DFT results

Formula	Space group	System	Functional	Result
Ru	P63/mmc	solute In on the (0001) surface, unreconstructed, with the B step (close-packed, with a triangular microfacet), on the vicinal (01-19) surface with terraces 10.5 Å wide on average, between A and B steps in turn, one In per 8.1 Å of step, with In in place of a top-layer Ru atom in the terrace's middle	GGA-PBEsol	perpendicular distance d<sub>⊥</sub> above the bulk-terminated terrace 0.45 Å; shortest In-Ru interatomic distance 2.81 Å
Cu	Fm-3m, No. 225	Si impurity on the (111) surface, Si substituting for a mid-terrace surface Cu atom on unreconstructed vicinal (332), close-packed B-type steps (triangular microfacet), terrace width 11.7 Å, one Si per 7.6 Å of step	GGA-PBEsol	perpendicular distance d<sub>⊥</sub> above the bulk-terminated terrace -0.03 Å; shortest Si-Cu interatomic distance 2.47 Å